Computed values

When the WF₆···Si(NH₂)₄ reactant complex on the gas-phase pathway to W(NH₂)F₅ + SiF(NH₂)₃ (singlet; second reactant: a molecular model of an amino group; surface modeled: silicon nitride) is calculated with PBE0-D3(BJ)//ωB97X-D3(BJ) (remark: not checked against measurements), the enthalpy at 298 K relative to the separated reactants is -47.1 kJ/mol.

When the Al(CH₃)₂Cl···CH₃OH precursor complex on the gas-phase protolysis pathway to Al(CH₃O)(CH₃)₂ + HCl (calculated as a singlet) is calculated with PBE0-D3(BJ)//ωB97X-D3(BJ) (remark: not checked against measurements), the enthalpy at 298 K relative to the separated reactants is -92.3 kJ/mol.

We ran r2SCAN-D4//ωB97X-D3(BJ) on the post-reactive complex for NbF₅ + Zn(C₂H₅)₂ → Nb(C₂H₅)F₄ + Zn(C₂H₅)F (ligand exchange, gas phase) (calculated as a singlet) (remark: not checked against measurements) and found that its enthalpy at 298 K relative to the separated reactants is -64.8 kJ/mol.

When an intermediate of the gas-phase ligand exchange MoCp(CO)2(NO) + AlH3 → MoH(CO)2(NO) + AlH2Cp (singlet, with both the old and the new bonds) is calculated with r2SCAN-D4//ωB97X-D3(BJ) (remark: not checked against measurements), the enthalpy at 298 K relative to the separated reactants is -44.6 kJ/mol.

We ran PW6B95-D3(BJ)//ωB97X-D3(BJ) on the reactant complex of the gas-phase abstraction Ru(chd)(CO)3 + CH3 → Ru(cyclo[CH2CHCHCHCHCH])(CO)3 + CH4 (doublet; chd: 1,3-cyclohexadiene) (remark: not checked against measurements) and found that its enthalpy at 298 K relative to the separated reactants is -4.0 kJ/mol.

We ran PBE0-D3(BJ)//ωB97X-D3(BJ) on the reactant complex of the gas-phase ligand exchange Ir(acac)(CO)2 + AlH3 → IrH(CO)2 + AlH2(acac) (singlet; acac: acetylacetonate) (remark: not checked against measurements) and found that its enthalpy at 298 K relative to the separated reactants is -68.0 kJ/mol.

We ran ωB97M-V//ωB97X-D3(BJ) on the reactant complex of the gas-phase reaction Ru(dmbd)(CO)2 + Si(OH)(NH2)3 → RuH(OSi(NH2)3)(dmbd)(CO)2 (singlet; second reactant: a molecular model of a silanol on nitride; surface modeled: silicon nitride; dmbd: 2,3-dimethylbutadiene) (remark: not checked against measurements) and found that its enthalpy at 298 K relative to the separated reactants is -114.9 kJ/mol.

We ran PW6B95-D3(BJ)//ωB97X-D3(BJ) on the reactant complex of the gas-phase silylation Cu(Me-amd) + Si2H6 → Cu(SiH3) + SiH3N(C(CH3)(NCH3))(CH3) (singlet; Me-amd: N,N'-dimethylacetamidinate) (remark: not checked against measurements) and found that its enthalpy at 298 K relative to the separated reactants is -101.1 kJ/mol.

When the pre-reactive complex for HfCl₄ + cyclo-(OSiH₂OSiH₂OSiH₂OSiH₂) → Hf(OSiH₂OSiH₂OSiH₂OSiH₂Cl)Cl₃ (gas phase) (singlet; second reactant: a molecular model of a siloxane ring of four Si; surface modeled: silica) is calculated with PW6B95-D3(BJ)//ωB97X-D3(BJ) (remark: not checked against measurements), the enthalpy at 298 K relative to the separated reactants is -55.6 kJ/mol.

When an intermediate of the gas-phase reaction HN(CH3)2 + SiCl(OSiH3)3 → HCl + Si(OSiH3)3(N(CH3)2) (singlet, whose only reacting bonds are the old H-N and the new Si-N; second reactant: a molecular model of a chloride; surface modeled: silica) is calculated with PBE0-D3(BJ)//ωB97X-D3(BJ) (remark: not checked against measurements), the enthalpy at 298 K relative to the separated reactants is -21.4 kJ/mol.

We ran r2SCAN-D4//ωB97X-D3(BJ) on the reactant complex of the gas-phase oxidative addition Ir(EtCp) + HI → IrH(EtCp)I (triplet state) (remark: not checked against measurements; strong spin-orbit coupling is left out) and found that its enthalpy at 298 K relative to the separated reactants is -124.4 kJ/mol.

When the post-reactive complex for Ti(CH₃)Cl₃ + Al(CH₃)₃ → Ti(CH₃)₂Cl₂ + Al(CH₃)₂Cl (ligand exchange, gas phase) (calculated as a singlet) is calculated with ωB97M-V//ωB97X-D3(BJ) (remark: not checked against measurements), the enthalpy at 298 K relative to the separated reactants is -75.1 kJ/mol.

We ran r2SCAN-D4//ωB97X-D3(BJ) on a gas-phase RhH(CO)₄ + SiH₂ → Rh(SiH₃)(CO)₄ insertion intermediate (total spin 0, having both the existing and the new bonds) (remark: not checked against measurements) and found that its enthalpy at 298 K relative to the separated reactants is -95.8 kJ/mol.

We ran ωB97M-V//ωB97X-D3(BJ) on the product complex of the gas-phase ligand exchange Ir(EtCp)(chd) + Al(CH3)3 → Ir(CH3)(chd) + Al(EtCp)(CH3)2 (singlet; chd: 1,3-cyclohexadiene) (remark: not checked against measurements) and found that its enthalpy at 298 K relative to the separated reactants is 35.0 kJ/mol.

We ran ωB97M-V//ωB97X-D3(BJ) on the post-reactive complex for Rh(CH₂CHCH₂)₃ + SiH₂Cl₂ → RhH(CH₂CHCH₂)₂ + SiHCl₂CH₂CHCH₂ (ligand exchange, gas phase) (calculated as a singlet) (remark: not checked against measurements) and found that its enthalpy at 298 K relative to the separated reactants is -64.2 kJ/mol.

We ran r2SCAN-D4//ωB97X-D3(BJ) on the precursor complex for the gas-phase SiH(CH₃)₃ + SiHCl → CH₃Si(CH₃)₂SiH₂Cl insertion (calculated as a singlet) (remark: not checked against measurements) and found that its enthalpy at 298 K relative to the separated reactants is -56.2 kJ/mol.

When the product complex of the gas-phase ligand exchange SiH(N(CH3)2)3 + AlH3 → SiH2(N(CH3)2)2 + AlH2(N(CH3)2) (calculated as a singlet) is calculated with r2SCAN-D4//ωB97X-D3(BJ) (remark: not checked against measurements), the enthalpy at 298 K relative to the separated reactants is -127.3 kJ/mol.

When the reactant complex of the gas-phase oxidative addition MoCp(CO)(NO) + Si2H6 → Mo(SiH3)2Cp(CO)(NO) (calculated as a singlet) is calculated with ωB97M-V//ωB97X-D3(BJ) (ωB97X-V for some structures) (remark: not checked against measurements), the enthalpy at 298 K relative to the separated reactants is -156.9 kJ/mol.

When the reactant complex of the gas-phase reaction MoCp2 + SiH3OH → MoH(OSiH3)Cp2 (triplet; second reactant: a molecular model of a lone silanol, in its smallest model; surface modeled: silica) is calculated with ωB97M-V//ωB97X-D3(BJ) (remark: not checked against measurements), the enthalpy at 298 K relative to the separated reactants is -26.5 kJ/mol.

When the reactant complex of the gas-phase reaction Mo(cyclo[CH2CHCHCHCHCHCH])(CO)2 + SiH3OH → MoH(cyclo[CH2CHCHCHCHCHCH])(OSiH3)(CO)2 (singlet; second reactant: a molecular model of a lone silanol, in its smallest model; surface modeled: silica) is calculated with PW6B95-D3(BJ)//ωB97X-D3(BJ) (remark: not checked against measurements), the enthalpy at 298 K relative to the separated reactants is -103.8 kJ/mol.

When the WCl₅···SiH(OSiH₃)₃ reactant complex on the gas-phase pathway to WHCl₄ + SiCl(OSiH₃)₃ (doublet; second reactant: a molecular model of a hydride; surface modeled: silica) is calculated with PBE0-D3(BJ)//ωB97X-D3(BJ) (remark: not checked against measurements; strong spin-orbit coupling is left out), the enthalpy at 298 K relative to the separated reactants is -51.4 kJ/mol.

When an intermediate of the gas-phase ligand exchange BCl3 + AlH3 → BHCl2 + AlH2Cl (singlet, with both the old and the new bonds) is calculated with PW6B95-D3(BJ)//ωB97X-D3(BJ) (remark: not checked against measurements), the enthalpy at 298 K relative to the separated reactants is -103.1 kJ/mol.

We ran ωB97M-V//ωB97X-D3(BJ) on an intermediate formed when H₂ oxidatively adds to Ru(CH₂CHCH₂)₂ in the gas phase to afford RuH₂(CH₂CHCH₂)₂ (total spin 0, having both the existing and the new bonds) (remark: not checked against measurements) and found that its enthalpy at 298 K relative to the separated reactants is -67.2 kJ/mol.

When the prereaction complex for the ligand exchange In(CH₃)₃(g) + Al(CH₃)₂Cl(g) → In(CH₃)₂Cl(g) + Al(CH₃)₃(g) (calculated as a singlet) is calculated with r2SCAN-D4//ωB97X-D3(BJ) (remark: not checked against measurements), the enthalpy at 298 K relative to the separated reactants is -72.4 kJ/mol.

We ran ωB97M-V//ωB97X-D3(BJ) on the reactant complex of the gas-phase oxidative addition Rh(C2H4)(acac) + HCl → RhH(C2H4)(acac)Cl (singlet; acac: acetylacetonate) (remark: not checked against measurements) and found that its enthalpy at 298 K relative to the separated reactants is -71.1 kJ/mol.

We ran PBE0-D3(BJ)//ωB97X-D3(BJ) on the prereaction complex for the ligand exchange PtF₆(g) + Al(CH₃)₃(g) → Pt(CH₃)F₅(g) + Al(CH₃)₂F(g) (triplet state) (remark: not checked against measurements; strong spin-orbit coupling is left out) and found that its enthalpy at 298 K relative to the separated reactants is -412.5 kJ/mol.

We ran ωB97M-V//ωB97X-D3(BJ) on the reactant complex of the gas-phase oxidative addition Ir(Me-amd)(CO) + HCl → IrH(Me-amd)Cl(CO) (singlet; Me-amd: N,N'-dimethylacetamidinate) (remark: not checked against measurements) and found that its enthalpy at 298 K relative to the separated reactants is -83.7 kJ/mol.

When the reactant complex of the gas-phase reaction Si(CH3)3(N(CH3)2) + cyclo[OSiH2OSiH2OSiH2OSiH2] → Si(CH3)3(OSiH2OSiH2OSiH2OSiH2N(CH3)2) (singlet; second reactant: a molecular model of a siloxane ring of four Si; surface modeled: silica) is calculated with PBE0-D3(BJ)//ωB97X-D3(BJ) (remark: not checked against measurements), the enthalpy at 298 K relative to the separated reactants is -20.0 kJ/mol.

When the reactant complex of the gas-phase addition MoOCl3 + H2O → Mo(OH)2Cl3 (doublet) is calculated with PW6B95-D3(BJ)//ωB97X-D3(BJ) (remark: not checked against measurements), the enthalpy at 298 K relative to the separated reactants is -82.2 kJ/mol.

We ran r2SCAN-D4//ωB97X-D3(BJ) on the precursor complex for the gas-phase AlH(CH₃)₂ + SiH₂ → Al(SiH₃)(CH₃)₂ insertion (calculated as a singlet) (remark: not checked against measurements) and found that its enthalpy at 298 K relative to the separated reactants is -161.0 kJ/mol.

We ran ωB97M-V//ωB97X-D3(BJ) on the product complex of the gas-phase silylation Mo(CH2CHCH2)Cp(CO)2 + SiH4 → Mo(CH2CHCH2)(SiH3)(CO)2 + CpH (calculated as a singlet) (remark: not checked against measurements) and found that its enthalpy at 298 K relative to the separated reactants is 97.1 kJ/mol.

We ran r2SCAN-D4//ωB97X-D3(BJ) on the TiBr₄···N₂H₄ precursor complex on the gas-phase protolysis pathway to Ti(NH₂NH)Br₃ + HBr (calculated as a singlet) (remark: not checked against measurements) and found that its enthalpy at 298 K relative to the separated reactants is -75.0 kJ/mol.